Simulation summary

Compound & Space group & Case & Method & E$_{surf}$ [J/m²] \\
\hline
monoclinic ZnPtZr$_{4}$ & C2/m & (100) facet, slab thickness = 10.9 Å & PBEsol & 2.17 \\
CuPt-ordered Ga$_{0.5}$In$_{0.5}$As & R3m & (11$\bar{2}$0) facet, slab thickness = 6.2 Å & PBEsol & 0.62 \\
epsilon-dititanium nitride & P4$_{2}$/mnm & (001) facet, slab thickness = 4.5 Å & PET-MAD-S 1.6 (machine-learned potential) & 3.00 \\
CaZn2Ge2 & P4/nmm & (100) surface, 6.3 Å film & PBEsol & 0.87 \\